Computed values

DD-RSH-CAM predicts that an interstitial nickel atom (Ni_i) in tetragonal barium titanate (remark: the perfect host is probably unstable at 0 K; a lower state may be missing; this method missed its lab check on levels) has a zero-phonon energy for electron capture at a centre of charge +3 of 3.16 eV, a Franck–Condon shift for electron capture at charge +3 of 0.92 eV, an average phonon energy for electron capture in charge state +3 of 75 meV, a lower-bound estimate of the Huang–Rhys parameter S for electron trapping in charge state +3 of 12.4, a classical energy barrier to non-radiative electron capture by the defect in charge state +3 of 1.36 eV and an emission peak energy for radiative electron capture in charge state +3 of 2.24 eV.
DD-RSH-CAM predicts that As on O's site in α-quartz SiO2 in P3221 (remark: this method missed its lab check on levels) has an E_ZPL (hole capture, initial charge -1) of 7.28 eV, a lattice reorganization energy λ (h⁺ capture, initial q = -1) of 1.02 eV, a ⟨ħω⟩ (h⁺ capture, initial q = -1) of 93 meV, a lower bound to the Huang-Rhys S factor for hole capture at a centre in charge state -1 of 11.0, a classical barrier ΔE_b for non-radiative hole capture in the -1 charge state of 9.61 eV and a vertical emission energy for radiative hole capture by the -1 state of 6.26 eV.
hybrid DFT (HSE06) gives an interstitial silver atom (Ag_i) in monoclinic hafnium oxide (remark: a lower state may be missing; the carriers may be the host's own; this method missed its lab check on levels) a zero-phonon energy for electron capture at a centre of charge +2 of 4.14 eV, a Franck–Condon shift for electron capture at charge +2 of 1.51 eV, an average phonon energy for electron capture in charge state +2 of 60 meV, a classical energy barrier to non-radiative electron capture by the defect in charge state +2 of 1.14 eV, an emission peak energy for radiative electron capture in charge state +2 of 2.63 eV and a luminescence band width at 300 K for capture of an electron by the defect with charge +2 of 0.78 eV.
DD-RSH-CAM gives an interstitial chromium atom (Cr_i) in zinc telluride (ZnTe) in F-43m (remark: a lower state may be missing; the guest may have taken a host atom's site; this method missed its lab check on levels) an E_ZPL (hole capture, initial charge 0) of 2.30 eV, a lattice reorganization energy λ (h⁺ capture, initial q = 0) of 1.20 eV, a vertical emission energy for radiative hole capture by the 0 state of 1.09 eV and a FWHM at 300 K of the luminescence from hole capture by a centre of charge 0 of 0.59 eV.